DFT results

crystal	system	functional	remark	activation energy for diffusion [eV]
additional F atom in a-Mo2C	in one cell, at the highest saddle of the easiest endless path, with nearby atoms Mo 2.04, Mo 2.12, Mo 2.28, C 2.30, Mo 2.50, Mo 2.58 Å away, without zero-point energy	DFT-r2SCAN	not checked against measurements; a site's energy may be too low, if the glass itself settled; a most stable site has a host atom moved to another place, and a lower one may have been missed; for H in metallic glasses such barriers are mostly above the measured ones; a learned potential made the glass	2.36